crystal, symmetry, theory, elastic tensor component C33 [GPa], elastic tensor component C44 [GPa], Poisson's ratio (Voigt–Reuss–Hill average), longitudinal acoustic velocity (polycrystalline average) [km/s], transverse elastic wave velocity in the polycrystal [km/s], θ_D from the mean sound velocity [K]
VPt3Zn2, P4/mmm, DFT (PBEsol), 286.0, 98.43, 0.316, 4.726, 2.452, 339.6